We ran optB88-vdW//rev-vdW-DF2 on the reaction Ru(CH2CHCHCH2)(PhEt)* → Ru(cyclo[C(CH2CH2)CHCHCHCHCH])(CH2CHCHCH2)* + H* on Ru(10-15) (PhEt: ethylbenzene) (remark: this method puts whole depositions too far uphill; a bond is so stretched that an adsorbate may be little more than its pieces) and found that its reaction energy (each species adsorbed separately) is -1.26 eV.